Calculated properties

formula; symmetry; method; remark; mixing energy relative to Ca2SiS4 and Ca2SiSe4 in the Ama2 structure [meV atom⁻¹]
Ca4Si2SeS7; Pm, No. 6; DFT-HSE06; doubtful: it includes the strain energy of another functional's geometry; 12.34
Ca4Si2Se7S; Pm, No. 6; r2SCAN+D3(BJ); doubtful: it includes the strain energy of another functional's geometry; -7.647